First-principles data

Within LAK on r2SCAN geometries, an O atom (bonded to 2 In, 1 Ga and 1 Zn; 3.98 Å from the defect) at interstitial H (charge +1; as a hydroxyl; nearest metals Zn at 2.4 Å, Zn at 2.5 Å, In at 2.7 Å, Ga at 2.7 Å and Zn at 2.8 Å) in InGaZnO4 quenched into the amorphous state at 3 K ps⁻¹ (remark: such values missed their lab check; a learned potential made the glass; includes a lasting rearrangement of the glass) is found to have a ¹⁷O quadrupole coupling constant (C_Q) of -2.60 MHz.